Calculated properties

alpha-Hf$_{2}$O(PO$_{4}$)$_{2}$ by r2SCAN + SOC -> spin splitting of the valence band 0.00 meV, valence-band linear Rashba/Dresselhaus spin-splitting coefficient 0.00 eV Å, CB spin splitting 0.00 meV, spin-splitting coefficient α for conduction electrons 0.00 eV Å
bismuth indium sulfide Bi$_{3}$In$_{4}$S$_{10}$ [P$\bar{1}$] by r2SCAN + SOC -> spin splitting of the valence band 0.00 meV, valence-band linear Rashba/Dresselhaus spin-splitting coefficient 0.00 eV Å, CB spin splitting 0.00 meV, spin-splitting coefficient α for conduction electrons 0.00 eV Å
YLiRb$_2$At$_6$ [Fm$\bar{3}$m] by r2SCAN + SOC -> spin splitting of the valence band 0.00 meV, valence-band linear Rashba/Dresselhaus spin-splitting coefficient 0.00 eV Å, CB spin splitting 0.00 meV, spin-splitting coefficient α for conduction electrons 0.00 eV Å
BaGePoO$_{6}$ [P$\bar{6}$c2] by r2SCAN + SOC -> spin splitting of the valence band 1 meV, CB spin splitting 0.00 meV
cesium rubidium yttrium fluoride Cs$_{2}$RbYF$_{6}$ [P$\bar{1}$] by r2SCAN + SOC -> spin splitting of the valence band 0.00 meV, valence-band linear Rashba/Dresselhaus spin-splitting coefficient 0.00 eV Å, CB spin splitting 0.00 meV, spin-splitting coefficient α for conduction electrons 0.00 eV Å
calcium lead oxide Ca$_{2}$PbO$_{4}$ [Pbam] by r2SCAN + SOC -> spin splitting of the valence band 0.00 meV, valence-band linear Rashba/Dresselhaus spin-splitting coefficient 0.00 eV Å, CB spin splitting 0.00 meV, spin-splitting coefficient α for conduction electrons 0.00 eV Å
NH$_{4}$C$_{2}$HO$_{4}$ [P2$_{1}$/c] by r2SCAN + SOC -> spin splitting of the valence band 0.00 meV, valence-band linear Rashba/Dresselhaus spin-splitting coefficient 0.00 eV Å, CB spin splitting 0.00 meV, spin-splitting coefficient α for conduction electrons 0.00 eV Å
Cs3RbHg2Cl8 [P-3m1] by r2SCAN + SOC -> spin splitting of the valence band 0.00 meV, valence-band linear Rashba/Dresselhaus spin-splitting coefficient 0.00 eV Å, CB spin splitting 0.00 meV, spin-splitting coefficient α for conduction electrons 0.00 eV Å
CsRbSnSe3 [C2/m] by r2SCAN + SOC -> spin splitting of the valence band 0.00 meV, valence-band linear Rashba/Dresselhaus spin-splitting coefficient 0.00 eV Å, CB spin splitting 0.00 meV, spin-splitting coefficient α for conduction electrons 0.00 eV Å
FrK5I6 [C2/m] by r2SCAN + SOC -> spin splitting of the valence band 0.00 meV, valence-band linear Rashba/Dresselhaus spin-splitting coefficient 0.00 eV Å, CB spin splitting 0.00 meV, spin-splitting coefficient α for conduction electrons 0.00 eV Å
thallium indium gallium fluoride TlInGa$_{2}$F$_{8}$ [P$\bar{3}$m1] by r2SCAN + SOC -> spin splitting of the valence band 0.00 meV, valence-band linear Rashba/Dresselhaus spin-splitting coefficient 0.00 eV Å, CB spin splitting 0.00 meV, spin-splitting coefficient α for conduction electrons 0.00 eV Å
C$_{19}$H$_{12}$O$_{2}$S$_{2}$ [C2/c] by r2SCAN + SOC -> spin splitting of the valence band 0.00 meV, valence-band linear Rashba/Dresselhaus spin-splitting coefficient 0.00 eV Å, CB spin splitting 0.00 meV, spin-splitting coefficient α for conduction electrons 0.00 eV Å
C$_{13}$H$_{20}$N$_{2}$O [P$\bar{1}$] by r2SCAN + SOC -> spin splitting of the valence band 0.00 meV, valence-band linear Rashba/Dresselhaus spin-splitting coefficient 0.00 eV Å, CB spin splitting 0.00 meV, spin-splitting coefficient α for conduction electrons 0.00 eV Å
strontium indium phosphide Sr$_{3}$In$_{2}$P$_{4}$ [Pnnm] by r2SCAN + SOC -> spin splitting of the valence band 0.00 meV, valence-band linear Rashba/Dresselhaus spin-splitting coefficient 0.00 eV Å, CB spin splitting 0.00 meV, spin-splitting coefficient α for conduction electrons 0.00 eV Å
C$_{15}$H$_{12}$ClFN$_{2}$O$_{5}$ [P$\bar{1}$] by r2SCAN + SOC -> spin splitting of the valence band 0.00 meV, valence-band linear Rashba/Dresselhaus spin-splitting coefficient 0.00 eV Å, CB spin splitting 0.00 meV, spin-splitting coefficient α for conduction electrons 0.00 eV Å
C4H16B5NO11 [P1] by r2SCAN + SOC -> spin splitting of the valence band 0.00 meV, CB spin splitting 0.00 meV
KSb4O6I [P6/mmm] by r2SCAN + SOC -> spin splitting of the valence band 0.00 meV, valence-band linear Rashba/Dresselhaus spin-splitting coefficient 0.00 eV Å, CB spin splitting 0.00 meV, spin-splitting coefficient α for conduction electrons 0.00 eV Å
calcium scandium oxide CaSc$_{2}$O$_{4}$ [Cmcm] by r2SCAN + SOC -> spin splitting of the valence band 0.00 meV, valence-band linear Rashba/Dresselhaus spin-splitting coefficient 0.00 eV Å, CB spin splitting 0.00 meV, spin-splitting coefficient α for conduction electrons 0.00 eV Å
CaAl4O7 [Pmn21] by r2SCAN + SOC -> spin splitting of the valence band 0.00 meV, CB spin splitting 0.00 meV
In$_{3}$Te$_{3}$I [Pnma] by r2SCAN + SOC -> spin splitting of the valence band 0.00 meV, valence-band linear Rashba/Dresselhaus spin-splitting coefficient 0.00 eV Å, CB spin splitting 0.00 meV, spin-splitting coefficient α for conduction electrons 0.00 eV Å
Na$_{7}$O$_{2}$(PO$_{4}$) [Ibam] by r2SCAN + SOC -> spin splitting of the valence band 0.00 meV, valence-band linear Rashba/Dresselhaus spin-splitting coefficient 0.00 eV Å, CB spin splitting 0.00 meV, spin-splitting coefficient α for conduction electrons 0.00 eV Å
C$_{4}$H$_{6}$O$_{7}$Sr [P2$_{1}$] by r2SCAN + SOC -> spin splitting of the valence band 0.00 meV, CB spin splitting 0.00 meV
tin sulfide SnS [P3m1] by r2SCAN + SOC -> spin splitting of the valence band 6 meV, valence-band linear Rashba/Dresselhaus spin-splitting coefficient 0.06 eV Å, CB spin splitting 160 meV
C$_{16}$H$_{16}$HgN$_{2}$O$_{8}$S$_{2}$ [P$\bar{1}$] by r2SCAN + SOC -> spin splitting of the valence band 0.00 meV, valence-band linear Rashba/Dresselhaus spin-splitting coefficient 0.00 eV Å, CB spin splitting 0.00 meV, spin-splitting coefficient α for conduction electrons 0.00 eV Å